Calculated properties

Q: What does HSE06 on r2SCAN geometries give for an O atom (bonded to 2 Ga and 1 Zn; 2.52 Å from the defect) at an O vacancy (charge 0; the missing O was bonded to 3 Ga; nearest metals Ga at 1.7 Å, Ga at 1.9 Å, Ga at 2.4 Å, Ga at 2.8 Å and Zn at 3.3 Å) in amorphous InGaZnO4 cooled from the melt at 3 K/ps (remark: such values missed their lab check; a learned potential made the glass)?
A: The ¹⁷O quadrupole coupling C_Q (eQV_zz/h) is 4.88 MHz.